Computed values

Compound & Symmetry & System & Method & Remark & E_f [eV per atom] \\
\hline
Ba2FeTaO6 & P4/mmm & spins ferromagnetic & DFT (r2SCAN) & doubtful: it includes the strain energy of another functional's geometry & -2.9 \\
Ge7 Pb1 & No. 156 & - & DFT (r2SCAN) & doubtful: it includes the strain energy of another functional's geometry & 0.1 \\
TaNb3P4 & Imm2 & - & DFT (r2SCAN) & doubtful & -1.1 \\
Sn5SSe2Te2 & Imm2 & - & revPBE & - & -0.4 \\
WMoTeSe3 & P1 & - & rVV10 & doubtful: it relaxed to a cell whose proportions differ from the given one's by over 8% & -0.4 \\
ordered In0.8Al0.2As0.2Sb0.8 & No. 99 & - & DFT (LDA) & - & 0.1 \\
Pb3ZrPtO7 & I4mm & - & SevenNet-0 (machine-learned potential) & - & -1.5 \\
Co5 Pd3 & No. 187 & - & MACE-MPA-0 (machine-learned potential) & - & 0.1 \\
Mg2 Pb1 Te4 Zn1 & No. 160 & - & DFT-PBE & - & -0.6 \\
ordered Nb0.5Ta0.5Al3 & No. 12 & - & PET-OMAD-S (machine-learned potential) & - & -0.4 \\
In1 Se2 Te2 V1 & No. 187 & - & optB88-vdW & doubtful: it includes the strain energy of another functional's geometry & -0.2 \\
ordered GaSbSe1.5Te1.5 & No. 12 & - & MACE-MPA-0 (machine-learned potential) & - & -0.2 \\
Al2 B2 N3 P1 & No. 25 & - & SCAN & doubtful: it includes the strain energy of another functional's geometry & -0.5 \\
Al1 Ga1 In1 Sb3 & No. 156 & - & PBE+D3 & - & -0.1 \\
BiSbS3 & C2/m & - & PBE+D3(BJ) & - & -0.4 \\
N4 Nb1 Ti3 & No. 123 & - & MACE-MPA-0 (machine-learned potential) & - & -1.6 \\